{"formula": "La3Cu3P4", "sg": "I-43d, #220", "xc": "DFT-PBEsol", "heat of formation [eV atom⁻¹]": -0.91}
{"formula": "Mo6IrSi", "sg": "Pm-3", "xc": "DFT-PBEsol", "density [g/cm³]": 11.20, "energy relative to competing phases [meV per atom]": 26, "DOS at the Fermi level [per eV per atom]": 0.45}
{"formula": "PF3", "sg": "Cmc21, #36", "xc": "BSE on r2SCAN", "linear dichroism in P K-edge XAS [Mb]": 1.20, "BSE depth of the lowest-energy P K-edge XAS peak below the CBM [eV]": 6.2}
{"formula": "ordered NiTe0.5S1.5", "sg": "P21, #4", "xc": "r2SCAN+rVV10", "mean linear thermal expansion coefficient at 300 K within the full quasi-harmonic approximation (r2SCAN) [ppm/°C]": 12.0, "fraction of the positive contribution to thermal expansion canceled by modes with negative Grüneisen parameters at 300 K (dispersion-corrected r2SCAN) [%]": 1}
{"formula": "GaPSe4", "sg": "P-42c, #112", "xc": "DFT-HSE06", "theoretical lowest direct bandgap [eV]": 2.48}
{"formula": "Ba3BiN", "sg": "R-3m, #166", "xc": "r2SCAN+rVV10", "density [g/cm³]": 6.27, "energy relative to competing phases [meV per atom]": 17, "cohesive energy (E_coh) [eV atom⁻¹]": 3.87}
{"formula": "Nd2InN3", "sg": "Pnma, #62", "xc": "DFT-r2SCAN", "cell volume per atom [Å³ per atom]": 15.6}
{"formula": "LiZrSe2", "sg": "P63/mmc, #194", "xc": "DFT-r2SCAN", "cell volume per atom [Å³ per atom]": 20.2}
{"formula": "(100) Cu4WO5 surface", "sg": "I-4, #82", "xc": "r2SCAN+U", "surface energy [J/m2]": 0.48}
{"formula": "LaAgTi2O6", "sg": "P2/c, #13", "xc": "r2SCANh", "theoretical E_g [eV]": 2.56}
{"formula": "CuCdGe3As5", "sg": "Cc, #9", "case": "temperature: 300", "xc": "Boltzmann equation in PET-MAD, on a structure that the potential relaxed and DFT didn't", "mean relative phonon linewidth at 300 K (BTE, machine-learning potential) [%]": 1.07, "off-diagonal share of the lattice thermal conductivity at 300 K in an MLIP-based BTE calculation [%]": 3.92, "four-phonon scattering rate normalized to the total rate for heat-carrying phonons at 300 K (BTE with MLP force constants) [%]": 8.7, "phonon mean-free-path at a normalised accumulated thermal conductivity of 0.5 at 300 K (Peierls–Boltzmann equation, ML interatomic potential) [nm]": 111.4}
{"formula": "ZnGa2SiN4", "sg": "I-4", "case": "(102) surface", "xc": "DFT-r2SCAN", "surface energy [J/m2]": 2.13}
{"formula": "SrGd2ThAs4", "sg": "P2/c, #13", "xc": "DFT-r2SCAN", "modulus of rigidity [GPa]": 48, "E-modulus [GPa]": 118}
{"formula": "Tm5H4F11", "sg": "P-3m1, #164", "case": "U: 5, valence: 3", "xc": "r2SCAN+U, with Tm³⁺ and U = 5 eV", "r2SCAN+U energy of the highest occupied 4f state [eV]": -3.8, "energy position of the first unoccupied 4f state from r²SCAN+U [eV]": 2.5}
{"formula": "(0001) KAu11Ga20 surface", "sg": "P-3m1, #164", "xc": "r2SCAN+rVV10", "workfunction [eV]": 1.61}
{"formula": "tetragonal TlInSe2", "xc": "r2SCAN+rVV10", "modulus of rigidity [GPa]": 16, "E-modulus [GPa]": 42}